Computed values

the reaction CH3OH* → CH3* + OH* on Si-terminated ZrSi2(021) (axes c < a < b) was studied in r²SCAN+rVV10//rev-vdW-DF2 (remark: not checked against measurements), where its ΔE_r (each adsorbed species calculated separately) equals -2.51 eV. Within rev-vdW-DF2//r²SCAN+rVV10, the reaction ZnEt* → Zn* + Et* (further dissociation; following ZnEt2 → ZnEt* + Et*; the grafted Zn is bonded to two O of the surface) on bare anatase TiO2(101) (1.16 nm² cell) (remark: not checked against measurements) is found to have a reaction energy (ΔE_rxn) of 1.47 eV and a ΔE to the best-site product found of 1.37 eV. Within optB88-vdW//rev-vdW-DF2, the reaction Al(acac)* → Al* + acac* on Al-terminated NiAl(100) (acac: acetylacetonate) (remark: this method puts whole depositions too far uphill) is found to have a ΔE_r (each adsorbed species calculated separately) of -0.73 eV. The etch step (*Ge)GeF3 → *GeF + GeF2(g) (GeF2 leaving; once the site has reacted with 2 F2) on 2×1-reconstructed Si0.5Ge0.5(100) surface, one F per dimer atom (surface area of 1.22 nm² per cell) was studied in HSE06-D3(BJ)//r²SCAN+rVV10 (remark: not checked against measurements; one random arrangement of the alloy; other bonds change too), where its E_rxn to the adsorbed product state equals 0.80 eV. Within rev-vdW-DF2, the reaction Ni(Me-amd)2* + H* → Ni(Me-amd)* + HMe-amd* on Ni/Si-terminated NiSi(010) (axes b < a < c) (HMe-amd: N,N'-dimethylacetamidine, Me-amd: N,N'-dimethylacetamidinate) (remark: this method puts whole depositions too far uphill; the surface itself rearranges) is found to have a ΔE_r (each adsorbed species calculated separately) of -0.80 eV. AlClI2* → AlClI* + I* on the Al-terminated D0₂₃ ZrAl3(110) surface was studied in RPBE//rev-vdW-DF2 (remark: this method puts whole depositions too far uphill), where its ΔE_r (each adsorbed species calculated separately) equals -0.26 eV. Within r²SCAN+rVV10//rev-vdW-DF2, the bond-breaking step CH3OH* → CH3* + OH* on Rh(211) with a pre-adsorbed (Cp) layer of 1.7 nm⁻² (in-plane cell area 1.78 nm²) (remark: not checked against measurements; the search may have missed a lower arrangement of the layer; the slab's lower magnetic state isn't used) is found to have a ΔE_r (each adsorbed species calculated separately) of -1.10 eV. Within HSE06-D3(BJ)//r²SCAN+rVV10, the reaction F* + H* → HF(g) (recombinative desorption) at neighbouring atoms of two dimers in one row (Ge-F and Sn-H) on otherwise bare Ge(001)-(2×1) (A = 2.56 nm² per surface cell) (remark: not checked against measurements) is found to have a reaction energy to the separated products of 0.84 eV, a reaction energy ΔE before by-product desorption, products adsorbed of 0.61 eV and a desorption energy of the gaseous product of 0.24 eV. The reaction As-Se + H2 → As-H + H-Se of one molecule with one As-Se bond in As2Se3 glass (average of 3 typical bonds) was studied in PBE0-D3(BJ) on r²SCAN+rVV10 geometries (remark: the same calculation in r2SCAN+rVV10 missed its lab check on reaction energies; a learned potential made the glass; many such bonds gave no path; at some sites the attacked bond doesn't fully break), where its reaction energy relative to the gas-phase molecule and the pristine glass (negative = exothermic) equals 0.50 eV. Within rev-vdW-DF2, the reaction Al(N(CH3)2)* → Al* + N(CH3)2* on Al/Cu-terminated θ-CuAl2(101) (remark: this method puts whole depositions too far uphill) is found to have a ΔE_r (each adsorbed species calculated separately) of -0.01 eV. Within r²SCAN+rVV10//rev-vdW-DF2, RuAl(110), Al/Ru-terminated: C2H4* → 2 CH2* (remark: not checked against measurements; the slab's lower magnetic state isn't used) is found to have a ΔE_r (each adsorbed species calculated separately) of 0.16 eV. Ir(CH2CHCH2)* → Ir(CH2CHCH)* + H* on Si-terminated IrSi(011) (b < a < c) with 2.5 Cl nm⁻² preadsorbed (in-plane cell area 1.57 nm²) was studied in RPBE//rev-vdW-DF2 (remark: this method puts whole depositions too far uphill), where its ΔE_r (each adsorbed species calculated separately) equals 0.86 eV. The etch step F(g) → F (on the site's own Si), with the surface's Si-Si parted (the first reaction of F• near the Si-Si dimer bond of (*Si)2(*SiF)SiF; biaxially strained by -2%) on Si(100)-(2×1):F with one F per dimer atom (simulation cell of 1.14 nm²) was studied in RPBE//r²SCAN+rVV10 (remark: not checked against measurements), where its relative energy of the product (separated reactants = 0) equals -3.36 eV. the reaction NH2NH* → NH2N* + H* on Pt(111) was studied in RPBE//rev-vdW-DF2 (remark: not checked against measurements), where its ΔE_r (each adsorbed species calculated separately) equals 0.04 eV. Within RPBE//rev-vdW-DF2, the reaction Si2H6* → SiH3SiH2* + H* on Mo(321) precovered with 7.2 Cl per nm² (1.11 nm² cell) (remark: not checked against measurements; the layer rearranges into a higher form than its reference, and a lower one may exist; an adsorbed state may be short-lived; it may split as it lands; an adsorbate has partly split) is found to have a ΔE_r (each adsorbed species calculated separately) of -1.27 eV. the surface reaction CH2CH* → CH2* + CH* on the Si termination of HfSi(210) indexed with b < c < a was studied in rev-vdW-DF2 (remark: not checked against measurements), where its ΔE_r (each adsorbed species calculated separately) equals 0.01 eV. the reaction N2H4* → 2 NH2* on Ru(0001) precovered with 2.0 CH2CHCHCH2 per nm² (1.02 nm² cell) was studied in rev-vdW-DF2 (remark: not checked against measurements), where its ΔE_r (each adsorbed species calculated separately) equals -1.89 eV. Within PBE0-D3(BJ) on r²SCAN+rVV10 geometries, the reaction Si-O + H2S → Si-SH + H-O of one molecule with one Si-O bond in amorphous silicon oxycarbide with 9% C and no H (modelled as Si42C10O64) (at one 1.63 Å bond picked as typical, with the attacked Si bonded to 4 O, and the leaving O to 2 Si at an angle of 134° to the bond) (remark: the same calculation in r2SCAN+rVV10 missed its lab check on reaction energies; the glass is a bond-switching model) is found to have a reaction energy relative to the gas-phase molecule and the pristine glass (negative = exothermic) of 1.40 eV. Within HSE06-D3(BJ)//r²SCAN+rVV10, the reaction O-H* + O-VCl3* → (O)2VCl2* + HCl (later ligand exchange; following O-H* + VCl4 → O-VCl3* + HCl; the grafted V is bonded to one O and one OH of the surface) on amorphous SiO2 with 4.1×10¹⁴ OH/cm² (A = 1.45 nm² per surface cell) (remark: not checked against measurements; one patch of a glass that a learned potential made) is found to have a reaction energy to the separated products of 0.68 eV, a reaction energy ΔE before by-product desorption, products adsorbed of 0.31 eV and a desorption energy of the gaseous product of 0.37 eV. Within optB88-vdW//rev-vdW-DF2, the reaction Ir(MeCp)(cod)* → Ir(MeCp)* + cod* on Ir(100) (cod: 1,5-cyclooctadiene) (remark: this method puts whole depositions too far uphill) is found to have a ΔE_r (each adsorbed species calculated separately) of -3.47 eV. the reaction Al(acac)I* → AlI* + acac* on Al-terminated Ni2Al3(10-11) (acac: acetylacetonate) was studied in optB88-vdW//rev-vdW-DF2 (remark: this method puts whole depositions too far uphill), where its ΔE_r (each adsorbed species calculated separately) equals 0.26 eV. Within rev-vdW-DF2, SiCl3F(ads) → SiCl2F(ads) + Cl(ads) on Ti5Si3(0001) with mixed Si/Ti termination (remark: not checked against measurements; the program warned about an electronic state) is found to have a ΔE_r (each adsorbed species calculated separately) of -2.01 eV. the reaction Si2H6* → 2 SiH3* on Si-terminated C54-TiSi2(111) precovered with 5.9 I per nm² (1.36 nm² cell) was studied in rev-vdW-DF2 (remark: not checked against measurements; the surface itself rearranges; the layer has a lower arrangement that the search missed), where its ΔE_r (each adsorbed species calculated separately) equals -0.53 eV. The ligand transfer F* + TiCl4 → Cl* + TiFCl3, which hands Cl to a top Al atom (originally bonded to 3 O and 3 F; already with 2 Cl in place of as many F) on fluorinated α-Al2O3(0001) with 15.3×10¹⁴ F/cm² (surface area of 1.37 nm² per cell) was studied in rev-vdW-DF2//r²SCAN+rVV10 (remark: not checked against measurements; a surface atom is also pulled from its site), where its energy change from the separated reactants to the products as adsorbed, desorption not included equals 0.63 eV. SiH3CH3_ad → CH3_ad + SiH3_ad on I-precovered Mo3Si(110) (Si-term., 5.9 I_ad/nm²) (in-plane cell area 1.35 nm²) was studied in RPBE//rev-vdW-DF2 (remark: not checked against measurements; an adsorbed state may be short-lived), where its ΔE_r (each adsorbed species calculated separately) equals 2.24 eV. Within rev-vdW-DF2, Rh(PF3)2* dissociating into Rh(PF3)* and PF3* on Si-terminated RhSi (MnP type) (011) (indexed with b < a < c) precovered with 12.6 Si per square nanometre (in-plane cell area 1.58 nm²) (remark: this method puts whole depositions too far uphill; the search may have missed a lower arrangement of the layer) is found to have a ΔE_r (each adsorbed species calculated separately) of -0.09 eV. The reaction Al-O + H2 → Al-H + H-O of one molecule with one Al-O bond in Zr2Al2O7 glass (for a representative 1.83 Å bond between the Al under attack (bound to 5 O) and the leaving-group O (bound to 2 Al and 1 Zr, at 105° and 152° to the bond)) was studied in PBE0-D3(BJ) on r²SCAN+rVV10 geometries (remark: the same calculation in r2SCAN+rVV10 missed its lab check on reaction energies; a learned potential made the glass; other bonds change too; the search is unsure in glasses with a metal), where its reaction energy relative to the gas-phase molecule and the pristine glass (negative = exothermic) equals 1.37 eV. HfHF(ads) → HfF(ads) + H(ads) on HfN(100) with mixed Hf/N termination was studied in RPBE//rev-vdW-DF2 (remark: this method puts whole depositions too far uphill), where its ΔE_r (each adsorbed species calculated separately) equals 0.57 eV. Within optB88-vdW//rev-vdW-DF2, the reaction CH3C* → CH3* + C* on Al/Cu-terminated η2-CuAl(001) (axes b < c < a) (remark: not checked against measurements) is found to have a ΔE_r (each adsorbed species calculated separately) of 0.13 eV. Within optB88-vdW//rev-vdW-DF2, C2H2(ads) → CHC(ads) + H(ads) on CoSi2(110) with mixed Co/Si termination (remark: not checked against measurements) is found to have a ΔE_r (each adsorbed species calculated separately) of 1.03 eV. The reaction Ti-O + NH3 → Ti-NH2 + H-O of one molecule with one Ti-O bond in TiSi2O6 glass (min. found across such bonds) was studied in PBE0-D3(BJ) on r²SCAN+rVV10 geometries (remark: the same calculation in r2SCAN+rVV10 missed its lab check on reaction energies; a learned potential made the glass; the search is unsure in glasses with a metal), where its reaction energy relative to the gas-phase molecule and the pristine glass (negative = exothermic) equals -1.09 eV. The reaction SbH2* → SbH* + H* (decomposition of an adsorbed fragment; the group's H moves to a surface Ge atom that is bonded to its site, and its Sb atom bonds to a surface Ge atom that is bonded to its site) at neighbouring atoms of two dimers in one row (Ge-SbH2 and Ge-H) on otherwise clean Ge(001)-2×1 (2.56 nm² cell) was studied in RPBE//r²SCAN+rVV10 (remark: not checked against measurements), where its ΔE to the best-site product found equals -0.09 eV.